Computed values

According to DD-PBE0 on HSE06 geometries, aluminum incorporated on the lanthanum sublattice adjacent to an oxygen vacancy in hexagonal La2O3 (P-3m1, trigonal) (charge -1, spin 1/2, on the O site with 4 La at a mean 2.39 Å, about Cs symmetry, nucleus: La with 6 O at 2.35 to 2.86 Å, 3.83 Å from the atom with the most spin) (remark: hardly checked against measurements for such a metal; the orbital term is left out, and may be large; the isotropic part lacks core polarization) has an A_iso(¹³⁹La) of 125 MHz and a ¹³⁹La dipolar hyperfine term A_dip (A∥ = A_iso + 2A_dip) of 6.16 MHz.